DFT results

Within r2SCAN, the 121Sb Mössbauer spectrum of Hf2ZrNi4Bi2Sb2 (space group I-42m) is found to have a Sb isomer shift relative to InSb of 2.17 mm/s, a Sb quadrupole coupling constant of -2.50 mm/s, a main component V_zz of the EFG tensor at Sb of 5.71 ×10²¹ V/m² and a Sb quadrupolar asymmetry parameter η_Q of 0.01.